Calculations on BaSr2BiO6 (P21/c) with r2SCAN yield a mean Bader charge (Ba) of 1.57 e, a mean Bader charge (Sr) of 1.62 e, a mean Bader charge (Bi) of 2.58 e and a mean Bader charge (O) of -1.23 e.
Calculations on tetragonal Hf2RuGa2 (P4/mbm, no. 127) with r2SCAN yield a magnetisation of 0.031 T and a spin polarisation at Fermi level of 8 %.